First-principles data

Ag4CdSi2S7 [Cc], S on Cd's site / r2SCAN with HSE06 band edges (remark: further charges may be stable) / transition level above valence band (-1/-2): 1.41 eV / transition level below conduction band (-1/-2): 0.97 eV
ordered AgGaTe1.5Se0.5 [#5], silicon at the gallium position (Si_Ga), at the defect's most favorable μ limit / r2SCAN+rVV10 with HSE06 band edges (remark: further charges may be stable) / formation energy with Fermi level in mid gap: 0.79 eV
PrNi2Ge2 [I4/mmm], (103) surface, ending in Ni over Ge / DFT (r2SCAN) / work function: 3.97 eV
BaSn2S5(011) slab [#56], terminated by S over S and S / r2SCAN+rVV10 / outer atoms move out from slab middle (S): 0.05 Å